Calculated properties

Crystal & Space group & Functional & C$_{13}$ [GPa] & C$_{33}$ [GPa] & C$_{44}$ [GPa] & VRH Poisson's ratio & Polycrystalline longitudinal sound velocity [km/s] & Shear sound speed (polycrystalline) [km/s] \\
\hline
tetragonal ordered Cs$_{1.5}$Rb$_{0.5}$S & P-4m2, tetragonal & DFT (LDA) & 14.49 & 33.65 & 3.70 & 0.376 & 2.720 & 1.212 \\
rhombohedral SnZnSc$_2$O$_6$ & R3, rhombohedral & DFT-PBEsol & 108.4 & 229.6 & 59.41 & 0.331 & 6.908 & 3.476 \\